Computed values

| Formula | System | Method | Remark | Thermodynamic threshold (T = 0 K) [eV] |
|---|---|---|---|---|
| CO⁺ + MnH(CO)2 + 2e⁻ fragmentation channel of gas-phase MnH(CO)3 under electron impact | - | PBE0-D3(BJ)//ωB97X-D3(BJ) | not checked against measurements; a ground state's spin is unsure | 15.05 |
| F⁻ + CBr⁺ ion-pair channel of gas-phase CFBr under electron impact | - | CCSD(T)//ωB97X-D3(BJ) | not checked against measurements | 10.22 |
| gas-phase dissociative electron attachment e⁻ + Mg(NH2)(OiPr) → Mg(NH2)⁻ + OiPr | - | r2SCAN-D4//ωB97X-D3(BJ) | not checked against measurements | 2.98 |
| the gas-phase dissociative electron attachment e⁻ + Sb(SiH3) → Sb + SiH3⁻ | - | CCSD(T)//ωB97X-D3(BJ) | not checked against measurements | 0.69 |
| gas-phase dissociative electron attachment e⁻ + GeCl3(NMe2) → GeCl2(NMe2)⁻ + Cl | - | PBE0-D3(BJ)//ωB97X-D3(BJ) | not checked against measurements | 0.79 |
| gas-phase negative ion formation via e⁻ + Hf(GeH3)Cl3 → Hf(GeH3)Cl2 + Cl⁻ | - | B2GP-PLYP-D3(BJ)//ωB97X-D3(BJ) | not checked against measurements | 1.95 |
| gas-phase dissociative electron attachment e⁻ + GeH(OMe) → Ge(OMe)⁻ + H | - | PBE0-D3(BJ)//ωB97X-D3(BJ) | not checked against measurements | 2.04 |
| gas-phase negative ion formation via e⁻ + AlH2Cl → AlH2 + Cl⁻ | - | r2SCAN-D4//ωB97X-D3(BJ) | not checked against measurements | 1.48 |
| gas-phase dissociative ionization e⁻ + HfCpMe2 → HfCpMe + CH3⁺ + 2 e⁻ | - | r2SCAN-D4//ωB97X-D3(BJ) | not checked against measurements | 13.22 |
| gas-phase DEA channel Sc(OH)3 + e⁻ → Sc(OH)2 + OH⁻ | - | CCSD(T)//ωB97X-D3(BJ) | not checked against measurements | 3.78 |
| gas-phase dissociative ionization e⁻ + SiF2(SMe) → SiF2 + SMe⁺ + 2 e⁻ | - | B2GP-PLYP-D3(BJ)//ωB97X-D3(BJ) | not checked against measurements | 10.79 |
| e + Pd(CO)4 → CO + Pd(CO)3+ + 2e (dissociative ionization, gas phase) | - | ωB97M-V//ωB97X-D3(BJ) | not checked against measurements | 8.50 |
| N2⁺ + W(CO) + 2e⁻ fragmentation channel of gas-phase W(CO)(N2) under electron impact | - | ωB97M-V//ωB97X-D3(BJ) | not checked against measurements; unsure, as CCSD(T) disagrees; a ground state's spin is unsure | 16.68 |
| gas-phase electron-impact dissociative ionization e + TaHF4 → TaHF3⁺ + F + 2e | - | r2SCAN-D4//ωB97X-D3(BJ) | not checked against measurements | 13.77 |
| gas-phase dissociative electron attachment e⁻ + SiCp → Si + Cp⁻ | - | r2SCAN-D4//ωB97X-D3(BJ) | not checked against measurements | 1.37 |
| gas-phase dissociative ionization e⁻ + SnMeF2 → SnMeF⁺ + F + 2 e⁻ | - | r2SCAN-D4//ωB97X-D3(BJ) | not checked against measurements | 12.27 |
| the gas-phase dissociative electron attachment e⁻ + GeH2(NCMe) → GeH2⁻ + MeCN | NCMe: acetonitrile | B2GP-PLYP-D3(BJ)//ωB97X-D3(BJ) | not checked against measurements | -0.32 |
| the gas-phase dissociative ionization e⁻ + Si(OH)2 → Si(OH) + OH⁺ + 2 e⁻ | - | PBE0-D3(BJ)//ωB97X-D3(BJ) | not checked against measurements | 18.13 |
| gas-phase dissociative electron attachment e⁻ + SiH2Ph → SiHPh + H⁻ | - | ωB97M-V//ωB97X-D3(BJ) | not checked against measurements | 1.91 |
| F⁺ fragment ion production via e⁻ + IrFCl3 → IrCl3 + F⁺ + 2e⁻ in the gas phase | - | B2GP-PLYP-D3(BJ)//ωB97X-D3(BJ) | not checked against measurements | 20.49 |
| the gas-phase ion-pair formation e⁻ + CoCl2(NCMe) → CoCl(NCMe)⁺ + Cl⁻ + e⁻ | NCMe: acetonitrile | ωB97M-V//ωB97X-D3(BJ) | not checked against measurements | 7.02 |
| Br⁺ fragment ion production via e⁻ + RuClBr → RuCl + Br⁺ + 2e⁻ in the gas phase | - | r2SCAN-D4//ωB97X-D3(BJ) | not checked against measurements; includes a large, rough spin-orbit shift | 15.51 |
| gas-phase electron-impact dissociative ionization e + PFCl2 → PCl2⁺ + F + 2e | - | CCSD(T)//ωB97X-D3(BJ) | not checked against measurements | 13.58 |
| dissociative electron attachment to gas-phase PF3 yielding PF2⁻ + F | - | PBE0-D3(BJ)//ωB97X-D3(BJ) | not checked against measurements | 4.79 |